{"compound": "Si(nPr)Cl3 adsorbed on hydroxylated monoclinic HfO2(-111), with 2.3 terminal OH and 2.3 bridging OH per nm²", "system": "coverage 0.76 per nm², intact", "method": "RPBE-D3//r2SCAN+rVV10", "remark": "not checked against measurements; at best metastable, as a reacted form is lower in r2SCAN+rVV10", "Ead (negative values indicate attraction to the surface) [eV]": -0.97}
{"compound": "gas-phase reaction TaF5(NCMe) → TaF5 + MeCN", "system": "NCMe: acetonitrile", "method": "CCSD(T)//PBE0-D3(BJ)", "remark": "not checked against measurements", "DH_298 (bond dissociation enthalpy) [kJ/mol]": 93.8}
{"compound": "TiN", "space_group": "Fm-3m", "system": "randomly placed N vacancies, 12.0 per 100 lattice sites, or 24% of the N sites, atoms at rest, averaged over directions", "method": "r2SCAN + Kubo-Greenwood on PBEsol geometries", "remark": "not checked against measurements", "ρ0 [μΩ-cm]": 141, "specific residual resistivity of the defects ρ0/c [μΩ cm per % of sites]": 12}
{"compound": "Hf0.5Zr0.5O2, tetragonal, S.G. P42/nmc, cation sites 3.12% Sc and 3.12% P", "system": "stress-free, one quasi-random Hf15Zr15ScPO64 cell", "method": "r2SCAN+rVV10", "effective coordination number of phosphorus": 4.0, "average bond distance of P to its bonded neighbors [Å]": 1.565, "effective coordination number of oxygen": 3.2, "average bond distance of O to its bonded neighbors [Å]": 2.103}
{"compound": "amorphous Ga2O3", "system": "Ga atom (bonded to 5 O; to 4 O without the defect; 2.48 Å from the defect) at interstitial H (charge -1; as a hydroxyl; nearest metals Ga at 2.0 Å, Ga at 2.5 Å, Ga at 2.5 Å, Ga at 3.1 Å and Ga at 3.7 Å)", "method": "r2SCAN meta-GGA", "remark": "such values missed their lab check; a learned potential made the glass; metals trap two of the electrons, and in HSE06 such forms are almost never as stable as charge +1", "⁷¹Ga quadrupole coupling constant (C_Q) [MHz]": 20.5, "EFG asymmetry parameter η": 0.54}
{"compound": "one Ti atom on free-standing pristine monolayer 1H-WSe2, at 6% biaxial tension", "method": "RPBE on r2SCAN+rVV10 geometries", "remark": "the same calculation in r2SCAN+rVV10 missed its lab check", "adsorption energy at the most stable site, relative to the isolated atom (positive = bound) [eV]": 3.96}
{"compound": "gas-phase reaction CH3CH(CH3)NH2 → CH3CHNH2 + CH3", "method": "RPBE//PBE0-D3(BJ)", "molar reaction enthalpy at 298 K [kJ/mol]": 295.1}
{"compound": "Pca2_1 ZrO2:Al with 6.25% Al on the cation sublattice and 1.56% compensating plus 3.12% uncompensated V_O on the O sublattice", "system": "stress-free, one quasi-random Zr30Al2O61 cell", "method": "DFT-LDA", "remark": "not checked against measurements", "computed bandgap energy (counting any defect levels) [eV]": 0.7}
{"compound": "wurtzite AlN alloyed with Lu at 33.3% of the cation sites", "system": "(0001) film at +2% biaxial strain, one quasi-random Al32Lu16N48 cell, single domain", "method": "DFT (PBEsol)", "remark": "not checked against measurements", "elastic stiffness C11 [GPa]": 254, "elastic stiffness C12 [GPa]": 124, "elastic stiffness C13 [GPa]": 121, "elastic stiffness C33 [GPa]": 176, "elastic stiffness C44 [GPa]": 97}
{"compound": "the gas-phase dissociation MnF → Mn + F", "method": "ωB97M-V//ωB97X-D3(BJ)", "remark": "not checked against measurements", "bond dissociation energy (BDE) at 0 K [eV]": 4.40}
{"compound": "Sn at the (11-21)[1-100] symmetric tilt grain boundary in hcp Ru", "system": "one solute atom per 0.84 nm²", "method": "r2SCAN meta-GGA", "remark": "this method missed its lab check", "energy change on moving the solute from a substitutional site in bulk Ru to the most stable segregation site [eV]": -0.53}
{"compound": "As2Se3", "space_group": "C2/m", "system": "Sb atom occupying an As lattice site, on the 4i site with 3 Se neighbours at a mean 2.47 Å, with the pure elements as reservoirs", "method": "r2SCAN+rVV10 with HSE06 band edges", "remark": "not checked against measurements", "formation energy ΔEf with the Fermi level at the center of the bandgap [eV]": -0.41, "lowest-formation-energy charge state at midgap [e]": 0.00}
{"compound": "zinc-blende GaAs", "space_group": "F-43m", "system": "S on As's site, charge +1, atom: Ga with 3 As at 2.44 Å and 1 S at 2.49 Å, 2.5 Å from the defect", "method": "PBEsol ΔSCF on r2SCAN geometries", "remark": "such values missed their lab check, which had only other elements; one k-point can split like atoms by about 0.3 eV", "Ga 2p binding energy shift with respect to the pristine bulk [eV]": 0.57}
{"compound": "HfCl4 on the Si(100)-(2×1):F surface, one F on every dimer atom", "system": "coverage 0.85 per nm², intact", "method": "RPBE-D3//r2SCAN+rVV10", "remark": "not checked against measurements; at best metastable, as a reacted form is lower in r2SCAN+rVV10", "Ead (negative values indicate attraction to the surface) [eV]": -0.23}
{"compound": "dissociation of adsorbed Al(CH3)3 into adsorbed Al(CH3)2 and CH3 on mixed Al/Ni-terminated NiAl(110) precovered with 12.8 aluminum atoms per nm²", "system": "0.94 nm² cell", "method": "optB88-vdW//rev-vdW-DF2", "remark": "the same calculation in rev-vdW-DF2 missed its lab check on clean surfaces' barriers; no saddle, as the path falls straight to the products; a reactant or product has no intact minimum", "maximum energy along the proposed reaction path, relative to the gas-phase reactant [eV]": -1.09}
{"compound": "isolated Rh adatom on the bare GaN(10-10) surface", "method": "r2SCAN+rVV10", "shortest interatomic distance to N at the top of the lowest hopping barrier [Å]": 2.02, "saddle-point height over the outermost atom of the clean surface, lowest-energy hopping path [Å]": 1.79, "Bader charge in the transition state (TS) of the easiest hop [e]": 0.09, "magnitude of the adatom's Hirshfeld magnetic moment (spin only) at the easiest hop's transition state [Bohr magnetons]": 0.99}